Crystal & Symmetry & System & Functional & Lowest zone-center optical phonon frequency (negative if imaginary) [1/cm] \\
\hline
Mg3Nb2O8 & C2/m & -4.5% uniaxial strain along [001], other dimensions held & GGA-PBEsol & 121.8 \\